Computed values

UCoRbN3 [P21/m, monoclinic] by r2SCAN meta-GGA -> net magnetic moment 0.00 μB per atom